Simulation summary

formula	space group	case	functional	remark	three-axis-averaged transverse orbital Δρ/ρ(0) at Bℓ = 100 T nm (ℓ the mean free path) [%]	three-axis-averaged transverse orbital Δρ/ρ(0) at Bℓ = 1000 T nm (ℓ the mean free path) [%]	orbital Δρ/ρ (B ∥ I, three-axis average, Bℓ = 100 T nm) [%]	orbital Δρ/ρ (B ∥ I, three-axis average, Bℓ = 1000 T nm) [%]
ZrCu5	F-43m	r2SCAN structure	PBEsol + Boltzmann transport with a constant mean free path	not checked against measurements	0.81	30	0.39	8.6
Pt3Al	I4/mcm	r2SCAN structure	LAK + Boltzmann transport with a constant mean free path	not checked against measurements; the lattice has imaginary phonons at 295 K in one or more functionals	1.6	32	0.89	19
C15 Al2Sc	Fd-3m	r2SCAN-relaxed structure	PBEsol + Boltzmann transport with a constant mean free path	not checked against measurements	1.2	40	0.89	23
orthorhombic Rb2Au3Tl	Pmma	r2SCAN-relaxed structure, a < b < c	r2SCAN + Boltzmann transport with a constant mean free path	not checked against measurements	3.6	160	1.2	17
hexagonal Al3Ir	P63/mmc	r2SCAN-relaxed structure	r2SCAN + Boltzmann transport with a constant mean free path	not checked against measurements	0.40	24	0.082	3.1
cubic BiPdTe	P213	r2SCAN-relaxed structure	PBEsol + Boltzmann transport with a constant mean free path	not checked against measurements; without dispersion, so weakly bound layers or chains may lie too far apart	1.9	61	1.0	33
half-Heusler ZrNiBi	-	r2SCAN-relaxed structure	PBEsol + Boltzmann transport with a constant mean free path	not checked against measurements	0.78	15	0.47	4.5
α-MoSi2	I4/mmm	r2SCAN-relaxed structure	PBEsol + Boltzmann transport with a constant mean free path	not checked against measurements	0.46	27	0.011	0.44
CrB-type CaSi	Cmcm	r2SCAN structure, axes c < a < b	LAK + Boltzmann transport with a constant mean free path	not checked against measurements	0.77	42	0.29	9.8
orthorhombic TaReSi	Ima2	r2SCAN-optimized geometry with lattice parameters c < a < b	LAK + Boltzmann transport with a constant mean free path	not checked against measurements	1.2	46	0.26	5.8
ZrCuSiP	P4/nmm	r2SCAN structure	r2SCAN + Boltzmann transport with a constant mean free path	not checked against measurements	2.6	100	1.6	54
hexagonal ZrRhSn	P-62m	r2SCAN-relaxed structure	HSE06 + Boltzmann transport with a constant mean free path	not checked against measurements	0.63	27	0.33	9.5